DFT results

formula, space group, method, magnetic moment [Bohr magnetons per atom]
RhNiCu₅, Cm, PBEsol, 0.0